We ran r2SCAN+rVV10 on the band of the rock of CH3 bonded to Si (mixed with the antisymmetric Si-C stretch of CH3 bonded to Si; the 3rd highest in wavenumber of 3 such; one mode per cell) at the reacting site after the step O-H* + SiMe3Cl → O-SiMe2Cl* + CH4 on amorphous SiO2 with 4.1 OH per nm² (1.5 nm² cell) (remark: one small patch, and a learned potential made the glass; the product may have lower forms) and found that its weight of the assigned motion in the band is 73 %.
When the band of the rock of CH3 bonded to Si (mixed with the bend of OH bonded to two Al; the 2nd highest in wavenumber of 3 such; 2 modes per cell) at the reacting site after the step O-H* + SiMe3Cl → O-SiMe3* + HCl on OH-terminated α-Al2O3(0001) with 15.3 bridging OH nm⁻² (1.4 nm² cell) is calculated with r2SCAN+rVV10 (remark: the product may have lower forms), the weight of the assigned motion in the band is 51 %.
When the band of the rock of SiH3 bonded to Si (2 modes per cell) at the reacting site after the step Si2H6(g) → Si2H5* + H* (at neighbouring atoms of two dimers in one row (bare Si and bare Ge)) on pristine Si(001)(2×1) (2.4 nm² cell) is calculated with r2SCAN+rVV10 (remark: the product may have lower forms), the weight of the assigned motion in the band is 60 %.
We ran r2SCAN+rVV10 on the band of the antisymmetric Si-N stretch of NH bonded to two Si (one mode per cell) at the reacting site before the step N-H* + Hf(NMe2)4 → N-Hf(NMe2)3* + HNMe2 on β-Si3N4(0001) with 6.0 NH2/nm² and 6.0 NH/nm² (1.5 nm² cell) (remark: less sure, as it couples to atoms that were held) and found that its weight of the assigned motion in the band is 62 %.